O8SiSn6 (F-43m, No. 216) by PBEsol+SOC -> computed band gap 1.43 eV
sulvanite-type Cu3Te4V by DD-RSH-CAM (remark: doubtful: the step to a band edge, which was taken from another method's bands, may not hold here) -> computed band gap 1.32 eV
AgSn2 (C2/m) by DFT-PBEsol -> computed band gap 0.00 eV
intermetallic BaCaZn2In2 (P-3m1, No. 164) by DFT (LDA) -> computed band gap 0.00 eV